First-principles data

amorphous GaZnO_x (Ga/Zn = 1/5), O atom (bonded to 4 Zn; 3.14 Å from the defect) at interstitial H (charge +1; as a hydroxyl; nearest metals Zn at 2.3 Å, Zn at 2.4 Å, Zn at 2.4 Å, Ga at 2.6 Å and Zn at 3.1 Å)
functional: r2SCAN
remark: not checked against measurements; a learned potential made the glass; includes a lasting rearrangement of the glass; without the cell's charged background, about 0.2 eV higher per unit of positive charge; with the core hole its sign may differ
O 1s binding energy shift without final-state effects, relative to the O average in the defect-free film: -0.23 eV
O 1s binding energy shift without final-state effects, relative to the same atom in the absence of the defect: 0.18 eV

non-crystalline In2O3, O atom (bonded to 3 In; 2.67 Å from the defect) at interstitial H (charge -1; as H on metal; nearest metals In at 1.9 Å, In at 2.1 Å, In at 2.9 Å, In at 3.3 Å and In at 3.4 Å)
functional: r2SCAN
remark: not checked against measurements; a learned potential made the glass; usually not the lowest form at this charge; without the cell's charged background, about 0.2 eV higher per unit of positive charge; with the core hole its sign may differ
O 1s binding energy shift without final-state effects, relative to the O average in the defect-free film: -0.13 eV
O 1s binding energy shift without final-state effects, relative to the same atom in the absence of the defect: 0.10 eV

amorphous InGaO_x (In/Ga = 2/1), O atom (of a hydroxyl; neighbours In at 2.16 Å (which has 5 O), In at 2.21 Å (6 O); H at 0.971 Å; 0.97 Å from the defect) at interstitial H (charge -1; as a hydroxyl; nearest metals In at 2.8 Å, In at 2.9 Å, Ga at 2.9 Å, In at 3.0 Å and In at 3.1 Å)
functional: r2SCAN
remark: not checked against measurements; a learned potential made the glass; metals trap two of the electrons, and in HSE06 such forms are almost never as stable as charge +1; includes a lasting rearrangement of the glass; without the cell's charged background, about 0.2 eV higher per unit of positive charge; with the core hole its sign may differ
O 1s binding energy shift without final-state effects, relative to the O average in the defect-free film: 0.80 eV
O 1s binding energy shift without final-state effects, relative to the same atom in the absence of the defect: 0.92 eV

amorphous InGaO_x (In/Ga = 1/1), O atom (bonded to 1 In and 2 Ga; 2.92 Å from the defect) at an O vacancy with one H 2.1 Å away (charge -1; as H on metal; the missing O was bonded to 1 In and 2 Ga; the metals nearest to the vacant site are Ga at 1.4 Å, In at 1.7 Å, Ga at 2.5 Å, Ga at 3.4 Å and Ga at 3.4 Å)
functional: r2SCAN
remark: not checked against measurements; a learned potential made the glass; the structure isn't a minimum in HSE06; metals trap two of the electrons, and in HSE06 such forms are almost never as stable as charge +1; without the cell's charged background, about 0.2 eV higher per unit of positive charge; with the core hole its sign may differ
O 1s binding energy shift without final-state effects, relative to the O average in the defect-free film: -0.12 eV
O 1s binding energy shift without final-state effects, relative to the same atom in the absence of the defect: -0.13 eV

amorphous In-Ga oxide (In:Ga = 1:2), O atom (bonded to 3 In and 1 Ga; 3.28 Å from the defect) at interstitial H (charge +1; as a hydroxyl; nearest metals Ga at 2.3 Å, In at 2.6 Å, In at 2.6 Å, Ga at 2.7 Å and Ga at 2.7 Å)
functional: r2SCAN
remark: not checked against measurements; a learned potential made the glass; without the cell's charged background, about 0.2 eV higher per unit of positive charge; with the core hole its sign may differ
O 1s binding energy shift without final-state effects, relative to the O average in the defect-free film: -0.06 eV
O 1s binding energy shift without final-state effects, relative to the same atom in the absence of the defect: 0.10 eV

amorphous 2:1:2 indium-gallium-zinc oxide, O atom (bonded to 1 Ga and 3 Zn; 3.14 Å from the defect) at an O vacancy holding one H (charge +1; as H on metal; the missing O was bonded to 1 Ga and 3 Zn; nearest metals Zn at 2.0 Å, Zn at 2.2 Å, Ga at 2.3 Å, Zn at 2.7 Å and Zn at 3.3 Å)
functional: r2SCAN
remark: not checked against measurements; a learned potential made the glass; without the cell's charged background, about 0.2 eV higher per unit of positive charge; with the core hole its sign may differ
O 1s binding energy shift without final-state effects, relative to the O average in the defect-free film: -0.05 eV
O 1s binding energy shift without final-state effects, relative to the same atom in the absence of the defect: 0.30 eV

amorphous In-Ga-Zn oxide (In:Ga:Zn = 5:1:6), O atom (bonded to 1 In, 1 Ga and 2 Zn; 2.94 Å from the defect) at interstitial H (charge +1; as a hydroxyl; nearest metals Zn at 2.4 Å, Zn at 2.4 Å, In at 2.6 Å, Ga at 2.7 Å and In at 2.9 Å)
functional: r2SCAN
remark: not checked against measurements; a learned potential made the glass; without the cell's charged background, about 0.2 eV higher per unit of positive charge; with the core hole its sign may differ
O 1s binding energy shift without final-state effects, relative to the O average in the defect-free film: 1.17 eV
O 1s binding energy shift without final-state effects, relative to the same atom in the absence of the defect: 0.20 eV

amorphous 4:1:1 indium-gallium-zinc oxide, O atom (bonded to 4 In; 2.95 Å from the defect) at an O vacancy (charge 0; the missing O was bonded to 3 In; nearest metals In at 1.7 Å, In at 2.1 Å, In at 2.5 Å, In at 3.1 Å and In at 3.1 Å)
functional: r2SCAN
remark: not checked against measurements; a learned potential made the glass; it may ionize in a larger cell; with the core hole its sign may differ
O 1s binding energy shift without final-state effects, relative to the O average in the defect-free film: 0.29 eV
O 1s binding energy shift without final-state effects, relative to the same atom in the absence of the defect: 0.15 eV

amorphous In-Ga oxide (In:Ga = 1:5), O atom (bonded to 3 Ga; 2.96 Å from the defect) at an O vacancy holding one H (charge -1; as H on metal; the missing O was bonded to 1 In and 2 Ga; nearest metals Ga at 1.7 Å, In at 1.9 Å, Ga at 2.1 Å, Ga at 3.1 Å and Ga at 3.6 Å)
functional: r2SCAN
remark: not checked against measurements; a learned potential made the glass; metals trap two of the electrons, and in HSE06 such forms are almost never as stable as charge +1; without the cell's charged background, about 0.2 eV higher per unit of positive charge; with the core hole its sign may differ
O 1s binding energy shift without final-state effects, relative to the O average in the defect-free film: 0.41 eV
O 1s binding energy shift without final-state effects, relative to the same atom in the absence of the defect: -0.11 eV

amorphous GaZnO_x (Ga/Zn = 1/1), O atom (bonded to 2 Ga and 1 Zn; 2.69 Å from the defect) at an O vacancy holding two H (charge 0; as two H on metals; the missing O was bonded to 2 Ga and 1 Zn; nearest metals Ga at 1.8 Å, Ga at 2.1 Å, Zn at 2.1 Å, Ga at 3.5 Å and Zn at 3.7 Å)
functional: r2SCAN
remark: not checked against measurements; a learned potential made the glass; with the core hole its sign may differ
O 1s binding energy shift without final-state effects, relative to the O average in the defect-free film: 0.08 eV
O 1s binding energy shift without final-state effects, relative to the same atom in the absence of the defect: -0.11 eV

melt-quenched amorphous InGaZnO4 (quench rate 3 K/ps), O atom (bonded to 2 In and 2 Zn; 3.27 Å from the defect) at an O vacancy holding one H (charge +1; as H on metal; the missing O was bonded to 1 In, 1 Ga and 1 Zn; nearest metals Zn at 1.8 Å, In at 2.0 Å, Ga at 2.5 Å, Ga at 3.3 Å and In at 3.7 Å)
functional: r2SCAN
remark: not checked against measurements; a learned potential made the glass; without the cell's charged background, about 0.2 eV higher per unit of positive charge; with the core hole its sign may differ
O 1s binding energy shift without final-state effects, relative to the O average in the defect-free film: 0.23 eV
O 1s binding energy shift without final-state effects, relative to the same atom in the absence of the defect: -0.04 eV

amorphous InZnO_x (In/Zn = 1/5), O atom (bonded to 2 In and 2 Zn; 2.97 Å from the defect) at an O vacancy holding two H (charge +2; as one H on metal and a hydroxyl; the missing O was bonded to 4 Zn; nearest metals Zn at 1.7 Å, Zn at 2.0 Å, Zn at 2.2 Å, Zn at 2.6 Å and In at 3.1 Å)
functional: r2SCAN
remark: not checked against measurements; a learned potential made the glass; includes a lasting rearrangement of the glass; without the cell's charged background, about 0.2 eV higher per unit of positive charge; with the core hole its sign may differ
O 1s binding energy shift without final-state effects, relative to the O average in the defect-free film: -0.09 eV
O 1s binding energy shift without final-state effects, relative to the same atom in the absence of the defect: -0.05 eV

amorphous In-Ga-Zn oxide (In:Ga:Zn = 10:1:1), O atom (neighbours In at 2.08 Å (which has 5 O), In at 2.09 Å (5 O), In at 2.19 Å (5 O), In at 2.39 Å (6 O)), defect-free, quenched sample 5
functional: r2SCAN
remark: not checked against measurements; a learned potential made the glass
O 1s binding energy shift without final-state effects, relative to the O average in the defect-free film: 0.64 eV

amorphous Ga-Zn oxide (Ga:Zn = 1:2), O atom (bonded to 4 Zn; 3.93 Å from the defect) at an O vacancy (charge 0; the missing O was bonded to 4 Zn; nearest metals Zn at 1.7 Å, Zn at 1.8 Å, Zn at 2.0 Å, Zn at 3.1 Å and Zn at 3.3 Å)
functional: r2SCAN
remark: not checked against measurements; a learned potential made the glass; with the core hole its sign may differ
O 1s binding energy shift without final-state effects, relative to the O average in the defect-free film: -0.18 eV
O 1s binding energy shift without final-state effects, relative to the same atom in the absence of the defect: 0.18 eV

amorphous 2:3:1 indium-gallium-zinc oxide, O atom (bonded to 3 In and 1 Ga; 2.88 Å from the defect) at interstitial H (charge +1; as a hydroxyl; nearest metals Ga at 2.4 Å, In at 2.5 Å, Ga at 2.5 Å, Ga at 2.8 Å and Ga at 3.0 Å)
functional: r2SCAN
remark: not checked against measurements; a learned potential made the glass; includes a lasting rearrangement of the glass; without the cell's charged background, about 0.2 eV higher per unit of positive charge; with the core hole its sign may differ
O 1s binding energy shift without final-state effects, relative to the O average in the defect-free film: -0.15 eV
O 1s binding energy shift without final-state effects, relative to the same atom in the absence of the defect: 0.24 eV

amorphous 2:1:3 indium-gallium-zinc oxide, O atom (bonded to 1 Ga and 2 Zn; 2.46 Å from the defect) at an O vacancy holding one H (charge -1; as H on metal; the missing O was bonded to 1 In, 1 Ga and 1 Zn; nearest metals Zn at 1.7 Å, Ga at 1.7 Å, In at 2.3 Å, In at 2.8 Å and Zn at 3.2 Å)
functional: r2SCAN
remark: not checked against measurements; a learned potential made the glass; it may ionize in a larger cell; metals trap two of the electrons, and in HSE06 such forms are almost never as stable as charge +1; without the cell's charged background, about 0.2 eV higher per unit of positive charge; with the core hole its sign may differ
O 1s binding energy shift without final-state effects, relative to the O average in the defect-free film: -0.44 eV
O 1s binding energy shift without final-state effects, relative to the same atom in the absence of the defect: -0.33 eV